DFT results

At the r2SCAN, with independent particles level, β-PbO in Pbcm (gap: own, wavelength: 248, period: 100, width: 30, height: 150) shows a real part of the film's complex refractive index at 248 nm of 2.35 and a film extinction coefficient at 248 nm of 1.54.
According to a learned potential, harmonic, on a structure that the potential relaxed and DFT didn't, HoYRu2B4 in Pmn21 has a lowest zone-center optical phonon frequency (MLIP, imaginary shown as negative) of 107 cm^-1, a highest zone-centre mode wavenumber from an ML force field neglecting LO/TO splitting of 780 cm^-1, a lowest cell-doubling zone-boundary phonon frequency (MLIP, imaginary modes shown as negative) of 86 cm^-1, a largest imaginary phonon frequency from a machine-learning potential (given as negative, 0 if none) of 0 cm^-1, a highest phonon frequency from a machine-learned interatomic potential of 780 cm^-1 and a mean phonon frequency ⟨ω⟩ (MLIP) of 347 cm^-1.
According to Boltzmann equation in r2SCAN+U, Lu3BiMo2O12 in P2/c (temperature: 300) has a κ_l,avg at T = 300 K from r²SCAN+U of 3.07 W m⁻¹ K⁻¹, a minimum over directions of the lattice thermal conductivity κ_l at 300 K from Boltzmann transport using r2SCAN with a Hubbard U correction of 2.82 W m⁻¹ K⁻¹, a ratio of maximum to minimum directional lattice thermal conductivity at 300 K from the Boltzmann transport equation with r2SCAN+U of 1.17, a r2SCAN+U average phonon linewidth-to-frequency ratio at 300 K of 3.1 % and a relative contribution of phonon coherences to the lattice thermal conductivity at 300 K (BTE, r2SCAN+U) of 18.38 %.
At the r2SCAN+rVV10 level, HfOS in Pnma shows a net spin moment of 0.00 μB/atom.
At the r2SCAN+rVV10 level, Pb3Te2Se in P-3m1 shows a G of 28 GPa and an E of 71 GPa.
At the r2SCAN+D4 with the gap of G0W0 from r2SCAN, with independent particles level, GeBr2 in R-3m (gap: G0W0, wavelength: 248, period: 100, width: 30, height: 150) shows a real part of the film's complex refractive index at 248 nm of 3.67 and a film extinction coefficient at 248 nm of 1.03.
At the HSE06+D3 level, LiAlC in P63mc shows a volume of 9.3 Å³ per atom.
According to HSE06, Na2NiSi11 in P42/mmc (no spin) has a volume of 18.9 Å³ per atom.
According to optB86b-vdW, YSbTe4 in P4/nmm has a net spin moment of 0.00 μB/atom.
At the HSE06 level, Sr2PbSnO6 in P21/c shows a volume of 13.9 Å³ per atom.
At the optB86b-vdW level, Rb2RuNOF5 in I4mm shows a theoretical density of 4.06 g/cm^3 and an E_compound − E_competing phases of 16 meV per atom.
According to HSE06, ordered AgAlTe1.5S0.5 in C2 has a theoretical energy band gap of 2.16 eV.